Hf4CN in Imma, orthorhombic by DFT (r2SCAN) → distance between the nearest hafnium and nitrogen atoms 2.24 Å, distance between the nearest hafnium and carbon atoms 2.25 Å
AcOCl in P4/nmm, tetragonal by r²SCAN shifted to the HSE06 gap → energy at which direct absorption first reaches 1 per micrometre 6.67 eV, calculated blueshift of the absorption onset from the bandgap 0.87 eV, energy at which direct absorption first reaches 10 per micrometre 7.39 eV, α_direct at λ = 589 nm 0.00 per μm, limiting efficiency of a 0.5-micrometre-thick solar cell based on the direct absorption spectrum 0.0 %
TaNb2Ge in I-4, tetragonal by DFT (r2SCAN) → distance between the nearest niobium and germanium atoms 2.62 Å, distance between nearest niobium atoms 2.63 Å, distance between the nearest tantalum and germanium atoms 2.65 Å
Zr3FeZn in Fmmm, orthorhombic by DFT (r2SCAN) → main component Vzz of the EFG tensor at Fe -1.29 ×10²¹ V/m², EFG asymmetry (Fe) 0.07, main component Vzz of the EFG tensor at Zn -1.44 ×10²¹ V/m², EFG asymmetry (Zn) 0.96, Zn quadrupolar coupling magnitude 4.24 MHz, highest-frequency Zn NQR line 1.13 MHz